Computed values

Calculations on alpha-Zr2N2S with r2SCAN+rVV10 yield a net magnetic moment μ of 0.0 Bohr magnetons per atom.
With r2SCAN+U, we obtain for the copper indium gallium oxide Cu3In2GaO6 (C2/m) a formation enthalpy of -1.5 eV per atom.